Calculated properties

When an In atom (bonded to 5 O at 2.01 to 2.48 Å) in a-InGaZnO4 (defect-free, quenched sample 4) is calculated with HSE06 on r²SCAN geometries (remark: such values missed their lab check, which had only other elements; a learned potential made the glass), the ¹¹⁵In quadrupolar coupling constant C_Q is 267 MHz.